Calculated properties

compound, symmetry, theory, remark, bulk modulus [GPa]
TiWCN, R3m, PET-MAD-S 1.6 (machine-learned potential), -, 262
InGa3As4, P3m1, PET-OMat-S (machine-learned potential), -, 56
B2 LiPd, -, SevenNet-l3i5 (machine-learned potential), -, 61
ordered W0.5Mo0.5O3, P4/nmm, PET-MAD-S 1.6 (machine-learned potential), -, 116
ordered Ga0.5In0.5Sb, P3m1, PET-OMAD-S (machine-learned potential), -, 44
ThGa12, Fm-3m, GGA-PBEsol, -, 63
AuNi2, Immm, MACE-MPA-0 (machine-learned potential), -, 158
Fe2RuPd, P4/mmm, MACE-MPA-0 (machine-learned potential), not the ground state, 155
Sc3AlO6, R3, SevenNet-0 (machine-learned potential), -, 181
Mg3PAs, Pmm2, GGA-PBEsol, -, 51
SnPb2SeTe2, P-3m1, PET-OMat-S (machine-learned potential), -, 41
Li6CdCl8, Fm-3m, MACE-MPA-0 (machine-learned potential), -, 32